Simulation summary

We ran SevenNet-0 (machine-learned potential) on WSi3C4 (space group No. 156) ((0001) in-plane biaxial strain of +2.25%) and found that its E_strain is 10.80 meV atom⁻¹ and its half-trace of the in-plane stress tensor (compression negative) is 6.652 GPa.
When RuCo4Si10 (space group No. 166) (+3% [0001] uniaxial strain) is calculated with GFN1-xTB (tight binding), the E_strain is 3.442 meV atom⁻¹ and the uniaxial tensile stress (negative in compression) is 2.848 GPa.